crystal & system & theory & remark & result \\
\hline
vacuum-separated HfO2 (112) slab containing 8 cation planes and constructed from the tetragonal structure (space group P42/nmc) & indexed to lattice parameters 3.6, 3.6 and 5.2 Å, both faces N-substituted, each with 1 × (2 N for 3 O) per 36 Å² cell & r2SCAN+rVV10 & not checked against measurements; it may have no barrier to the lower form; only metastable & effective coordination number in cation layer 1 from the surface, averaged over both faces 4.8; effective coordination number in cation layer 2 from the surface, averaged over both faces 6.4; effective coordination number in cation layer 3 from the surface, averaged over both faces 6.8; effective coordination number in cation layer 4 from the surface, averaged over both faces 6.1 \\
vacuum-separated Hf0.5Zr0.5O2 (001) slab containing 2 cation planes and constructed from the tetragonal structure (space group P42/nmc) & indexed with a = 3.6 Å, b = 3.6 Å, c = 5.2 Å, alternating Hf/Zr layers, coverage of 2 H2O per 26 Å² surface cell on each side & r2SCAN+rVV10 & not checked against measurements; it may have no barrier to the lower form; sensitive to the arrangement of H; only metastable & eff. coordination no., cation layer 1 from the higher-vacuum-level side 7.5; eff. coordination no., cation layer 2 from the higher-vacuum-level side 6.9 \\